With r2SCAN meta-GGA, we obtain for YMo16O44 [R-3] a V/N of 15.3 A^3/atom. With r²SCAN+rVV10, we obtain for BiP$_5$ [P-1] a density of 4.55 g/cc and an E$_{coh}$ of 3.35 eV atom⁻¹. With r2SCAN meta-GGA, we obtain for BiScCa [I4/mmm] a formation energy of -0.83 eV atom⁻¹. With r²SCAN+rVV10, we obtain for the (100) facet of PbSc$_3$N [Pm-3m] a surface energy per unit area of 1.27 J/m^2.